compound & symmetry & case & functional & remark & result & experiment \\
\hline
Sn$_{13}$O$_{24}$ & P4$_{2}$/m, #84 & gap: G0W0, wavelength: 589, thickness: 500 & r²SCAN with independent particles and G0W0's gap, where absorption reaches 1 per μm & by direct transitions alone, 1.76 eV above the indirect gap & optical absorption edge taken at α = 1 μm⁻¹ 3.22 eV & - \\
ordered Ga$_{0.5}$Al$_{0.5}$S & R3m, #160 & - & r²SCAN+rVV10 & - & density ρ 3.10 g cm⁻³; formation energy with respect to competing phases 80 meV per atom; crystal binding energy relative to isolated atoms 4.13 eV atom⁻¹ & - \\
Co$_{3}$RuB$_{5}$ & Cmcm, #63 & - & r²SCAN & - & elastic shear modulus 123 GPa; modulus of elasticity 327 GPa & - \\
MnPt3O6 & Cmmm & temperature: 300, mass of: Mn, mass: 220.0 & Boltzmann equation in PET-OMat, on a structure that the potential relaxed and DFT didn't, with Mn's mass set to 220 & - & MLIP-BTE ⟨κ$_{l}$⟩ at 300 K with one element assigned a different mass 21.93 W/(m·K); phonon thermal conductivity κ$_{ph}$ in the best heat-conducting direction at 300 K with the mass of one atomic species altered (Boltzmann transport, machine learning interatomic potential) 30.86 W/(m·K); lattice thermal conductivity along the least conductive direction at 300 K (BTE, machine-learned potential, atomic mass of one element changed) 14.94 W/(m·K); lattice thermal conductivity anisotropy ratio κ$_{max}$/κ$_{min}$ at 300 K (BTE, machine-learned potential, one element's mass changed) 2.07; MLIP-BTE mean phonon thermal conductivity κ$_{ph}$ at 300 K with no isotopic disorder and the atomic mass of one element replaced 22.11 W/(m·K); mean relative phonon linewidth at 300 K (BTE, machine-learning potential, one element's mass changed) 0.68 % & - \\
GaGeNbO$_{6}$ & P4$_{2}$nm, #102 & - & HSE06 & - & heat of formation -2.13 eV atom⁻¹ & - \\
CuCdSi$_{3}$Sb$_{5}$ & P1, #1 & - & r²SCAN+rVV10 & - & elastic shear modulus 31 GPa; modulus of elasticity 80 GPa & - \\
Li$_{12}$U$_{3}$WN$_{12}$ & Im$\bar{3}$m, #229 & - & r²SCAN & - & density ρ 6.03 g cm⁻³; formation energy with respect to competing phases 82 meV per atom; crystal binding energy relative to isolated atoms 4.62 eV atom⁻¹ & - \\
Ti$_{9}$SiO$_{20}$ & Cmmm, #65 & - & r²SCANh & - & calculated VBM–CBM gap 2.99 eV & - \\
Ti$_{2}$InN & R$\bar{3}$m, #166 & - & r²SCAN & - & volume 14.3 Å3/atom & - \\
CsFeF$_{6}$ & R$\bar{3}$, #148 & gap: HSE06 & Meep, on r²SCAN+U with the gap of HSE06 & - & best focus (BF) difference between two pitches on the photomask 9.7 nm; photomask dense-line image contrast 100 % & - \\
Sc2Mg7N & P-3m1 & - & r²SCAN & - & density ρ 2.19 g cm⁻³; formation energy with respect to competing phases 22 meV per atom; crystal binding energy relative to isolated atoms 2.91 eV atom⁻¹; electronic density of states at the Fermi level N(E$_{F}$) 0.51 per eV per atom & - \\
Li$_{2}$BaSiSe$_{4}$ & I$\bar{4}$2m, #121 & - & HSE06 & - & calculated VBM–CBM gap 2.81 eV & band gap = 2.47 eV (tetragonal) \\
In$_{2}$Sn(10$\bar{1}$2) surface & P$\bar{3}$m1, #164 & - & r²SCAN+rVV10 & - & E$_{surf}$ 0.50 J/m2 & - \\
ZnIn & R$\bar{3}$m, #166 & - & r²SCAN+rVV10 & - & heat of formation 0.11 eV atom⁻¹ & - \\
CsZnInAs$_{2}$ & P4$_{2}$/mmc, #131 & - & HSE06+D3 & - & volume 26.6 Å3/atom & - \\
UWO$_{6}$ & P2$_{1}$, #4 & - & r²SCAN+U, of the electrons alone, at long wavelengths & - & optical birefringence 0.087; index of refraction (n) 2.256 & - \\